Calculated properties

rev-vdW-DF2//r²SCAN+rVV10 gives the reaction Br(g) → Br(surface) on initially clean Ru(10-10) after adsorption of 8.7 Br atoms per nm² (0.92 nm² surface cell) (remark: r2SCAN+rVV10 missed its lab check; r2SCAN+rVV10's magnetism here may be an artefact) a mean energy of reaction for building up this coverage from zero of -3.40 eV.

RPBE//r²SCAN+rVV10 predicts that the reaction HI(g) → I(surface) + 1/2 H2(g) on initially clean Rh(111) after adsorption of 5.4 I atoms per nm² (0.75 nm² surface cell) (remark: r2SCAN+rVV10 missed its lab check; r2SCAN+rVV10's magnetism here may be an artefact) has a mean energy of reaction for building up this coverage from zero of -1.42 eV.

RPBE//r²SCAN+rVV10 predicts that the reaction F(g) → F(surface) on initially clean Ir(100) after adsorption of 0.9 F atoms per nm² (1.18 nm² surface cell) (remark: r2SCAN+rVV10 missed its lab check) has a mean energy of reaction for building up this coverage from zero of -3.33 eV.

RPA@PBEsol//r²SCAN+rVV10 gives the reaction HF(g) → HF(surface, split or whole) on 4H-SiC(000-1):H (one H per top C atom) following adsorption of 2.0 HF per square nanometre (0.98 nm² surface cell) (remark: r2SCAN+rVV10 missed its lab check on metals; a rebuilt layer, which a real surface needn't reach; on the hexagonally stacked one of this polytype's two terraces) a mean energy of reaction for building up this coverage from zero of -0.70 eV.

HSE06//r²SCAN+rVV10 predicts that the reaction Cl(g) → Cl(surface) on rearranged bare β-Si3N4(0001) after chlorine adsorption to a coverage of 2.7 nm⁻² (1.50 nm² surface cell) (remark: not checked against measurements; a rebuilt layer, which a real surface needn't reach; its edge-sharing tetrahedra may be unusually reactive) has a mean energy of reaction for building up this coverage from zero of -3.36 eV.

r²SCAN+rVV10 gives the reaction 1/2 F2(g) → F(surface) on initially clean Nb(110) after adsorption of 6.5 F atoms per nm² (0.92 nm² surface cell) (remark: this method missed its lab check) a mean energy of reaction for building up this coverage from zero of -5.17 eV and a mean differential reaction energy over the coverage step from 4.3 per nm² to this coverage of -5.23 eV.

rev-vdW-DF2//r²SCAN+rVV10 predicts that the reaction 1/2 O2(g) → O(surface) on Ge(110) with 1 ML on-top H (one per top Ge) and 1.5 O/nm² adsorbed (1.36 nm² surface cell) (remark: r2SCAN+rVV10 missed its lab check on metals) has a mean energy of reaction for building up this coverage from zero of -2.62 eV and a mean differential reaction energy over the coverage step from 0.7 per nm² to this coverage of -2.71 eV.

HSE06//r²SCAN+rVV10 gives the reaction NH2(surface) + 1/2 Br2(g) → Br(surface) + 1/2 N2(g) + H2(g) on AlN(10-10) with one NH2 on each top Al and one H on each top N, after 6.5 NH2 per nm² are replaced by Br (0.93 nm² surface cell) (remark: not checked against measurements) a mean energy of reaction for building up this coverage from zero of -0.03 eV.

RPBE//r²SCAN+rVV10 gives the reaction HCl(g) → Cl(surface) + 1/2 H2(g) on initially clean Pd(111) after adsorption of 7.6 Cl atoms per nm² (0.79 nm² surface cell) (remark: r2SCAN+rVV10 missed its lab check; its electronic state is in doubt; r2SCAN+rVV10's magnetism here may be an artefact) a mean energy of reaction for building up this coverage from zero of 0.02 eV.

rev-vdW-DF2//r²SCAN+rVV10 predicts that the reaction HCl(g) → HCl(surface, split or whole) on a-SiO2 with free OH groups (restructured, HCl uptake of 4.1 molecules nm⁻²) (1.45 nm² surface cell) (remark: not checked against measurements; a rebuilt layer, which a real surface needn't reach; its edge-sharing tetrahedra may be unusually reactive; one patch of a glass that a learned potential made) has a mean energy of reaction for building up this coverage from zero of -0.89 eV and a mean differential reaction energy over the coverage step from 2.8 per nm² to this coverage of -0.32 eV.

RPBE//r²SCAN+rVV10 gives the reaction HF(g) → HF(surface, split or whole) on HF/hexagonal La2O3(0001) at 11.6 HF nm⁻², from the clean surface (1.20 nm² surface cell) (remark: not checked against measurements; a rebuilt layer, which a real surface needn't reach) a mean energy of reaction for building up this coverage from zero of -1.71 eV and a mean differential reaction energy over the coverage step from 7.5 per nm² to this coverage of -1.13 eV.

RPBE//r²SCAN+rVV10 predicts that the reaction N(surface) + 3 HF(g) → 3 F(surface) + NH3(g) on initially bare GaN(10-10) with 2.0 N per nm² removed and 3 F put in place of each (0.99 nm² surface cell) (remark: not checked against measurements) has a mean energy of reaction for building up this coverage from zero of -3.30 eV and a mean differential reaction energy over the coverage step from 1.0 per nm² to this coverage of -2.99 eV.

r²SCAN+rVV10 gives the reaction Br(g) → Br(surface) on initially clean Si(111)-(2×2) adatom–rest-atom surface after adsorption of 3.9 Br atoms per nm² (1.53 nm² surface cell) (remark: this method missed its lab check on metals) a mean energy of reaction for building up this coverage from zero of -3.60 eV.

rev-vdW-DF2//r²SCAN+rVV10 predicts that the reaction O(surface) + H2S(g) → S(surface) + H2O(g) on initially bare rutile SnO2(110), after replacing 7.0 O per nm² by S (1.29 nm² cell) (remark: not checked against measurements; sensitive to the slab's thickness) has a mean energy of reaction for building up this coverage from zero of -0.44 eV and a mean differential reaction energy over the coverage step from 4.7 per nm² to this coverage of -0.21 eV.

r²SCAN+rVV10 gives the reaction H2O(g) → O(surface) + H2(g) on O adsorbed on clean InP(110), coverage 24.5 nm⁻² (1.47 nm² surface cell) (remark: this method missed its lab check on metals; a rebuilt layer, which a real surface needn't reach) a mean energy of reaction for building up this coverage from zero of -0.62 eV.

r²SCAN+rVV10 predicts that the reaction H(g) → H(surface) on H adsorbed on clean ZrN(100), coverage 14.3 nm⁻² (0.84 nm² surface cell) (remark: not checked against measurements; a rebuilt layer, which a real surface needn't reach) has a mean energy of reaction for building up this coverage from zero of -2.47 eV.

RPBE//r²SCAN+rVV10 predicts that the reaction O(surface) + 1/2 S2(g) → S(surface) + 1/2 O2(g) on initially bare rutile GeO2(110), after replacing 5.6 O per nm² by S (1.07 nm² cell) (remark: not checked against measurements; a rebuilt layer, which a real surface needn't reach; sensitive to the slab's thickness) has a mean energy of reaction for building up this coverage from zero of 1.61 eV.

r²SCAN+rVV10 predicts that the reaction F(g) → F(surface) on initially clean Au(111) after adsorption of 6.9 F atoms per nm² (0.87 nm² surface cell) (remark: this method missed its lab check; a rebuilt layer, which a real surface needn't reach) has a mean energy of reaction for building up this coverage from zero of -2.72 eV.

RPBE//r²SCAN+rVV10 gives the reaction Cl(g) → Cl(surface) on initially clean Ta(110) after adsorption of 3.3 Cl atoms per nm² (0.92 nm² surface cell) (remark: r2SCAN+rVV10 missed its lab check) a mean energy of reaction for building up this coverage from zero of -4.26 eV.

RPBE//r²SCAN+rVV10 gives the reaction O(g) → O(surface) on Si0.5Ge0.5(100) p(2×2) buckled-dimer surface with 9.8 O atoms nm⁻² adsorbed on the initially clean surface (1.23 nm² surface cell) (remark: r2SCAN+rVV10 missed its lab check on metals; a rebuilt layer, which a real surface needn't reach; one random arrangement of the alloy) a mean energy of reaction for building up this coverage from zero of -6.45 eV.

rev-vdW-DF2//r²SCAN+rVV10 predicts that the reaction O(surface) + Br2(g) → 2 Br(surface) + 1/2 O2(g) on initially bare tetragonal SrTiO3(001), SrO-ended, after replacing 2.5 O per nm² by 2 Br each (1.21 nm² cell) (remark: not checked against measurements; a rebuilt layer, which a real surface needn't reach) has a mean energy of reaction for building up this coverage from zero of -1.44 eV.

r²SCAN+rVV10 gives the reaction HF(g) → HF(surface, split or whole) on fluorinated ZnO(10-10) (wurtzite, rearranged, with F) + 3.0 adsorbed HF per nm² (1.34 nm² surface cell) (remark: not checked against measurements; a rebuilt layer, which a real surface needn't reach) a mean energy of reaction for building up this coverage from zero of -1.04 eV.

rev-vdW-DF2//r²SCAN+rVV10 predicts that the reaction OH(surface) + 1/2 F2(g) → F(surface) + 1/2 O2(g) + 1/2 H2(g) on hydroxyl-terminated MgO(111) slab with 13.1 bridging OH per nm², modified by substituting F for 1.1 OH per nm² (0.92 nm² surface cell) (remark: not checked against measurements) has a mean energy of reaction for building up this coverage from zero of -1.20 eV.

r²SCAN+rVV10 gives the reaction H(g) → H(surface) on H-adsorbed monolayer MoS2 at a coverage of 5.7 H nm⁻² (1.40 nm² surface cell) (remark: not checked against measurements; a rebuilt layer, which a real surface needn't reach; its electronic state is in doubt) a mean energy of reaction for building up this coverage from zero of -1.28 eV.